Computed values

| Crystal | Case | Theory | Remark | d_min(F_ads-W_surf) [angstrom] |
|---|---|---|---|---|
| MoF6 adsorbed on the W(110)(2×1)-O surface with O in threefold hollows at 1/2 ML | coverage 0.88 per nm², intact | vdW-DF2 | at best metastable, as a reacted form is lower in r2SCAN+rVV10 | 2.19 |